First-principles data

Task: estimate the hybrid DFT (HSE06) result for carbon substituting for phosphorus (C(P)) in Ca₆Sb₂AsP (P2₁/c, no. 14).
Answer: donor level (1+/0) above Ev 0.24 eV, donor level (1+/0) below Ec 1.45 eV, acceptor level (0/1-) above Ev 0.79 eV and acceptor level (0/1-) below Ec 0.91 eV

Q: What does r2SCAN with HSE06 band edges give for interstitial O in RbDyO2 (R-3m) (remark: further charges may be stable; 4f levels left out)?
A: The donor level (1+/0) above Ev is 0.91 eV, the donor level (1+/0) below Ec is 4.17 eV, the transition level (0/2-) above Ev is 3.17 eV and the transition level (0/2-) below Ec is 1.90 eV.